{"formula": "H_i in a-In-Zn-O (In:Zn = 1:1)", "case": "162-atom supercell, sample 2, EF at the CBM, referenced to ½H2", "xc": "HISS", "remark": "a learned potential made the glass; not checked against measurements; includes a lasting rearrangement of the glass", "lowest formation energy over all sites for a hydroxyl next to two trapped electrons at charge -1 [eV]": -0.05}
{"formula": "interstitial H in amorphous In-Ga oxide (In:Ga = 3:1)", "case": "180-atom sample no. 8, Fermi level at the conduction band minimum, against ½H2", "xc": "DFT (r2SCAN)", "remark": "a learned potential made the glass; not checked against measurements; the trap may ionise in a larger cell; includes a lasting rearrangement of the glass", "lowest formation energy over all sites for a hydroxyl next to two trapped electrons at charge -1 [eV]": 0.36}
{"formula": "H_i in a-In-Ga-O (In:Ga = 1:1)", "case": "180-atom supercell, sample 3, EF at the CBM, referenced to ½H2", "xc": "DD-PBE0", "remark": "a learned potential made the glass; not checked against measurements", "E_form (q = +1, most stable site) [eV]": -0.73, "energy of formation at the most favourable site (charge -1, only the hydride included at -1) [eV]": 0.64}
{"formula": "H_i in a-Ga-Zn-O (Ga:Zn = 1:2)", "case": "156-atom supercell, sample 4, EF at the CBM, referenced to ½H2", "xc": "HSE06 (relaxed in HSE06)", "remark": "a learned potential made the glass; not checked against measurements", "E_form (q = +1, most stable site) [eV]": -0.72, "energy of formation at the most favourable site (charge -1, only the hydride included at -1) [eV]": 0.23, "lowest formation energy over all sites for a hydroxyl next to two trapped electrons at charge -1 [eV]": 0.28}
{"formula": "V_O defect in amorphous Ga-Zn oxide, Ga/Zn = 1/1", "case": "averaged over samples, EF at the CBM, relative to ½O2", "xc": "HSE06 (relaxed in HSE06)", "remark": "a learned potential made the glass; not checked against measurements", "E_form (q = +2, most stable site) [eV]": 3.10, "E_form (q = 0, most stable site) [eV]": 2.90}
{"formula": "hydrogen interstitial (H_i) in a-In-Ga-Zn-O with In:Ga:Zn = 3:2:1", "case": "174-atom supercell, sample 3, EF at the CBM, referenced to ½H2", "xc": "HSE06 (relaxed in HSE06)", "remark": "a learned potential made the glass; not checked against measurements", "E_form (q = +1, most stable site) [eV]": -1.20, "energy of formation at the most favourable site (charge -1, only the hydride included at -1) [eV]": 0.98}
{"formula": "interstitial H in non-crystalline In2O3", "case": "180-atom supercell, sample 6, EF at the CBM, referenced to ½H2", "xc": "hybrid DFT (HSE06)", "remark": "a learned potential made the glass; not checked against measurements", "E_form (q = +1, most stable site) [eV]": -1.64, "energy of formation at the most favourable site (charge -1, only the hydride included at -1) [eV]": 0.91}
{"formula": "O-site vacancy in a low-density amorphous InGaZnO4 model (5.53 g/cm³)", "case": "168-atom supercell, sample 7, EF at the CBM, referenced to ½O2", "xc": "HSE06 (relaxed in HSE06)", "remark": "a learned potential made the glass; not checked against measurements; corrected for the glass's own relaxation", "E_form (q = 0, most stable site) [eV]": 2.35}
{"formula": "V_O defect in amorphous Ga-Zn oxide, Ga/Zn = 5/1", "case": "174-atom supercell, sample 8, EF at the CBM, referenced to ½O2", "xc": "HSE06 (relaxed in HSE06)", "remark": "a learned potential made the glass; not checked against measurements", "E_form (q = +2, most stable site) [eV]": 3.38, "E_form (q = 0, most stable site) [eV]": 2.97}
{"formula": "hydrogen interstitial (H_i) in a-In-Ga-Zn-O with In:Ga:Zn = 1:4:1", "case": "174-atom supercell, sample 5, EF at the CBM, referenced to ½H2", "xc": "hybrid DFT (HSE06)", "remark": "a learned potential made the glass; not checked against measurements", "E_form (q = +1, most stable site) [eV]": -0.93, "energy of formation at the most favourable site (charge -1, only the hydride included at -1) [eV]": 0.37}
{"formula": "interstitial H in amorphous In-Ga-Zn oxide (In:Ga:Zn = 4:2:3)", "case": "168-atom sample no. 6, Fermi level at the conduction band minimum, against ½H2", "xc": "DFT (r2SCAN)", "remark": "a learned potential made the glass; not checked against measurements", "E_form (q = +1, most stable site) [eV]": -1.36, "energy of formation at the most favourable site (charge -1, only the hydride included at -1) [eV]": 0.92}
{"formula": "O vacancy in a-Ga2O3", "case": "180-atom supercell, sample 5, EF at the CBM, referenced to ½O2", "xc": "hybrid DFT (HSE06)", "remark": "a learned potential made the glass; not checked against measurements; corrected for the glass's own relaxation", "E_form (q = +2, most stable site) [eV]": 3.15, "E_form (q = 0, most stable site) [eV]": 2.72}